crystal & case & theory & remark & result \\
\hline
bare TiN(100) surface & reaction Mo(CO)6 → Mo(CO)5* + CO* at a full inhibitor layer of 1,3-dimethylimidazol-2-ylidene (bound by IMe → C5H7N2* + ½ H2; 3.4 per nm²), lateral cell area: 1.78 nm² & rev-vdW-DF2//r²SCAN+rVV10 & not checked against measurements; an unconfirmed saddle; its electronic state is in doubt; the adsorbed precursor is ionized, so this holds only at about one per cell & ΔE‡ (from the adsorbed state) 0.71 eV \\
O-MoOF$_{3}$*-bearing amorphous HfO$_{2}$ surface with 6.7 OH per nm², made by O-H* + MoOF$_{4}$ → O-MoOF$_{3}$* + HF & reaction MoOF3* + H2 → MoHOF2* + HF, lateral cell area: 1.19 nm² & ωB97M-V//r²SCAN+rVV10 & not checked against measurements; one patch of a glass that a learned potential made; the precursor's own reaction is doubtful & reaction energy from the separated reactants to the adsorbed products 0.89 eV; energy of the separated products relative to the separated reactants 1.27 eV; desorption energy E$_{des}$ of the gas-phase product 0.39 eV \\
bare W(110) & reaction C4H9S* + H2 → BuSH + H* at a full inhibitor layer of butanethiol (bound by BuSH → C4H9S* + ½ H2; 6.1 per nm²), 1.48 nm² cell, gas at 10 Pa & transition-state theory on rev-vdW-DF2//r²SCAN+rVV10 & r2SCAN+rVV10 missed its lab check on layers' densities and losses & E$_{A}$ (Arrhenius) for volatile product desorption at 250 °C 1.30 eV; common logarithm of k$_{des}$ in s⁻¹ for the volatile product at 250 °C 5.9 \\
F-terminated amorphous SiO$_{2}$ (4.1 F nm⁻²) & reaction MoOCl4 → MoOCl4* (with its Mo=O added across a bond of the surface's Si, which opens), lateral cell area: 1.45 nm² & HSE06-D3(BJ)//r²SCAN+rVV10 & not checked against measurements; one patch of a glass that a learned potential made; the slab has a lower form & reaction energy from the separated reactants to the adsorbed products 0.06 eV \\